Calculated properties

At the HSE03 level, the V<sub>Y</sub><sup>0</sup> defect (site 2 of 2) in tetragonal Y<sub>8</sub>Si<sub>5</sub>As [I-4] (28 atoms per supercell) shows a density of states within about 0.4 eV of the Fermi level of 0.297 states/eV per atom.
According to hybrid DFT (HSE06), trigonal Cr<sub>4</sub>VTe<sub>8</sub> [P-3m1] has a density of states within about 0.4 eV of the Fermi level of 0.250 states/eV per atom, a spin polarisation near the Fermi level of 46.43 % and a largest spin moment on one atom of 3.357 μB.
According to hybrid DFT (HSE06), Ge substituting for Ga in Ta2GaC MAX phase [P63/mmc] (1 in 8) has a density of states within about 0.4 eV of the Fermi level of 0.298 states/eV per atom.
At the DFT-LDA level, a neutral Ni vacancy (site 3 of 4) in Ca3Ni8In [R3m] (36-atom cell) shows a density of states within about 0.4 eV of the Fermi level of 0.902 states/eV per atom.
According to DFT (PBEsol), the O<sub>N</sub> defect (site 2 of 4) in tetragonal Hf<sub>2</sub>Ti<sub>3</sub>CN<sub>4</sub> [I4mm] (substituted fraction x = 1/20) has a density of states within about 0.4 eV of the Fermi level of 0.362 states/eV per atom.
At the hybrid DFT (HSE06) level, the Ga<sub>Sn</sub> defect (site 3 of 3) in triclinic AuCuSn<sub>2</sub> [P-1] (substituted fraction x = 1/12) shows a density of states within about 0.4 eV of the Fermi level of 0.297 states/eV per atom.
According to rev-vdW-DF2, Hf substituting for Zr (3-fold site) in ZrWN2 [P-6] (16.7% Hf) has a density of states within about 0.4 eV of the Fermi level of 0.169 states/eV per atom.
According to PBEsol+SOC, orthorhombic NpAu<sub>2</sub>Ge<sub>2</sub> [Fmmm] (remark: not the ground state) has a density of states within about 0.4 eV of the Fermi level of 1.364 states/eV per atom, a largest spin moment on one atom of 3.507 μB and a largest orbital moment on one atom, in size of 3.789 μB.